## ScInGaN3 (space group P-3m1), on the lattice of ScInAlN3
DFT-PBE results
remark: doubtful
direction-averaged optical dielectric constant: 9.619
static refractive index n(0) averaged over directions: 3.101